[MS-B86bl] orthorhombic Ca3SiO (Imma), +2% [100] uniaxial strain, lateral dimensions fixed: energy relative to the unstrained structure = 3.236 meV per atom, σ_uniaxial (tensile > 0) = 2.400 GPa
[EAM (force field)] cubic iron (Fe) (Fm-3m), under +3.6% shear between [001] and [110]: energy relative to the unstrained structure = 3.501 meV per atom, τ = 2.648 GPa
[rigid-ion Morse (force field)] β-aluminum titanate, (001) in-plane biaxial strain of +2.4%: energy relative to the unstrained structure = 13.63 meV per atom, ⟨σ∥⟩ (tension positive) = 8.518 GPa
[r2SCAN] cubic W3Au (Pm-3n), -0.8% [111] uniaxial strain: energy relative to the unstrained structure = 0.236 meV per atom, σ_uniaxial (tensile > 0) = -0.656 GPa
[r2SCAN] monoclinic tantalum diarsenide (TaAs2) (C2/m), -1.5% [010] uniaxial strain: energy relative to the unstrained structure = 2.756 meV per atom, σ_uniaxial (tensile > 0) = -3.171 GPa
[GFN1-xTB (tight binding)] trigonal In4NAs3 (P3m1), +2% [0001] uniaxial strain: energy relative to the unstrained structure = 2.491 meV per atom, σ_uniaxial (tensile > 0) = 1.384 GPa
[PET-OMat-S+D3(BJ) (machine-learned potential)] trigonal WMo2S2Se2Te2 (P3m1), (0001) in-plane biaxial strain of -3%: energy relative to the unstrained structure = 27.19 meV per atom, ⟨σ∥⟩ (tension positive) = -7.116 GPa
[SevenNet-l3i5 (machine-learned potential)] Ta3Cr2Mo4 (P-3m1), +0.75% uniaxial strain along [1-100]: energy relative to the unstrained structure = 0.276 meV per atom, σ_uniaxial (tensile > 0) = 0.755 GPa
[PET-OMAD-S (machine-learned potential)] chalcopyrite copper indium diselenide, under +5.4% shear between [001] and [100]: energy relative to the unstrained structure = 6.657 meV per atom, τ = 1.627 GPa
[PET-OMAD-S (machine-learned potential)] trigonal Ga6N2P3As (P3m1), under +1.5% shear between [1-100] and [0001]: energy relative to the unstrained structure = 0.565 meV per atom, τ = 0.659 GPa
[MACE-MPA-0 (machine-learned potential)] IrNiPd4 (Amm2), +1.5% biaxial strain in the (001) plane, other dimensions held: energy relative to the unstrained structure = 7.482 meV per atom, ⟨σ∥⟩ (tension positive) = 5.268 GPa
[MS-PBEl] ScRuZn5 (P4/mmm), +2.4% biaxial strain in the (001) plane (remark: doubtful: the differences between the cells may be largely numerical noise or rounding): energy relative to the unstrained structure = 8.454 meV per atom, ⟨σ∥⟩ (tension positive) = 3.504 GPa
[SevenNet-l3i5 (machine-learned potential)] wurtz-stannite MgCu2SiS4, (001) in-plane biaxial strain of +0.5%: energy relative to the unstrained structure = 0.363 meV per atom, ⟨σ∥⟩ (tension positive) = 0.611 GPa
[MS2] trigonal SrGaSiH (P3m1), (10-10) in-plane biaxial strain of +2.4%: energy relative to the unstrained structure = 6.933 meV per atom, ⟨σ∥⟩ (tension positive) = 2.524 GPa
[r2SCAN] monoclinic Au2CuSn4 (C2/m), (010) biaxial strain, ε∥ = +4.5%, ε⊥ = 0 (remark: doubtful): energy relative to the unstrained structure = 39.08 meV per atom
[PET-OMAD-S (machine-learned potential)] tetragonal AgSe (I4/m), -2.4% [001] uniaxial strain: energy relative to the unstrained structure = 5.934 meV per atom, σ_uniaxial (tensile > 0) = -3.361 GPa
[r2SCAN] monoclinic Ti4Co2AgIn4 (P2/m), (001) in-plane biaxial strain of +2.4%: energy relative to the unstrained structure = 10.20 meV per atom, ⟨σ∥⟩ (tension positive) = 3.795 GPa
[PET-OMat-S (machine-learned potential)] orthorhombic MnCoBi3 (Cmmm), under +3.6% shear between [001] and [010]: energy relative to the unstrained structure = 0.465 meV per atom, τ = 0.168 GPa
[r2SCAN] tetragonal TiCo4Al3 (P4/mmm), (110) biaxial strain, ε∥ = +2.4%, ε⊥ = 0: energy relative to the unstrained structure = 17.60 meV per atom, ⟨σ∥⟩ (tension positive) = 9.907 GPa
[PET-OMat-S (machine-learned potential)] monoclinic Al7P6Sb (Cm), +1.5% [010] uniaxial strain: energy relative to the unstrained structure = 1.480 meV per atom, σ_uniaxial (tensile > 0) = 1.474 GPa
[r2SCAN+D3(BJ)] triclinic HgGaBr4 (P-1), (001) in-plane biaxial strain of +3%: energy relative to the unstrained structure = 2.952 meV per atom, ⟨σ∥⟩ (tension positive) = 0.507 GPa
[PET-OMAD-S (machine-learned potential)] tetragonal Cs2GeCl5Br (I4mm), +1.5% [001] uniaxial strain: energy relative to the unstrained structure = 0.246 meV per atom, σ_uniaxial (tensile > 0) = 0.175 GPa
[r2SCAN] rhombohedral CSi5 (R32), (0001) biaxial strain, ε∥ = +1%, ε⊥ = 0: energy relative to the unstrained structure = 3.133 meV per atom, ⟨σ∥⟩ (tension positive) = 3.058 GPa
[CHGNet 0.3.0 (machine-learned potential)] chalcopyrite CuGaS2 (I-42d), -1% uniaxial strain along [110]: energy relative to the unstrained structure = 0.251 meV per atom, σ_uniaxial (tensile > 0) = -0.352 GPa